First-principles data

NbNi2Al (space group P63/mmc, No. 194), Cd substitutional on Al, on 1 of 8 sublattice sites | DFT-HSE06 (remark: doubtful: it includes the strain energy of another functional's geometry) | substitution energy: 2.13 eV
Ba2InSbO6 (space group Fm-3m), Ge substituting for In, 1 in 4 | DFT-r2SCAN | substitution energy: 1.72 eV
CdAlSbSe (space group R3m, No. 160), Bi substitutional on Sb, on 1 of 16 sublattice sites | DFT (LDA) (remark: doubtful: it includes the strain energy of another functional's geometry) | substitution energy: 0.50 eV
Ti2PBi (space group P63/mmc), Te substituting for P, 1 in 8 | DFT (LDA) (remark: doubtful: it includes the strain energy of another functional's geometry) | substitution energy: 1.88 eV
ordered Sn0.5Ge0.5S0.75Se1.25 (space group P3m1, No. 156), In substitutional on Sn (next to 6 Se), on 1 of 6 sublattice sites | rMS-RPBEl (remark: doubtful: it includes the strain energy of another functional's geometry) | substitution energy: 0.38 eV
D024 TiPd3, Nb substitutional on Ti (site 1 of 2), on 1 of 12 sublattice sites | DFT-r2SCAN | substitution energy: 1.06 eV
Zr2WTiTe8 (space group P-1, No. 2), Sc substitutional on Zr, on 1 of 6 sublattice sites | OFR2 (remark: doubtful: it includes the strain energy of another functional's geometry) | substitution energy: -0.33 eV
Cr3Si-type triniobium aluminide, Rh substitutional on Al, on 1 of 8 sublattice sites | DFT-HSE06 | substitution energy: -0.88 eV
MgSc2Co (space group P4/mmm), Hf substituting for Sc, 1 in 16 | r2SCAN+rVV10 (remark: doubtful: it includes the strain energy of another functional's geometry) | substitution energy: 0.33 eV
ε-FeSi-type nickel monosilicide, Fe substitutional on Ni, on 1 of 16 sublattice sites | DFT-PBEsol | substitution energy: -0.79 eV
scheelite-type YVO4 (space group I41/a), Sb substituting for Y, 1 in 4 | BLYP (remark: doubtful: it includes the strain energy of another functional's geometry) | substitution energy: 7.76 eV
B2 PdCu (space group Pm-3m), Al substituting for Cu, 1 in 16 | DFT-HSE06 | substitution energy: -3.13 eV
V11Ru (space group C2/m, No. 12), Hf substitutional on vanadium (site 3 of 5), on 1 of 22 sublattice sites | BEEF-vdW (remark: doubtful: it includes the strain energy of another functional's geometry) | substitution energy: 0.93 eV
TaTi3C4 (space group Pm-3m, No. 221), Ge substitutional on C (next to 2 Ta and 4 Ti), on 1 of 16 sublattice sites | DFT-PBEsol (remark: doubtful) | substitution energy: 3.92 eV
As5P (space group Aem2, No. 39), Se substitutional on P, on 1 of 6 sublattice sites | rev-vdW-DF2 | substitution energy: 0.15 eV
La4AgZn3 (space group P4/mmm), Pd substituting for Ag, 1 in 4 | DFT-HSE06 | substitution energy: -1.15 eV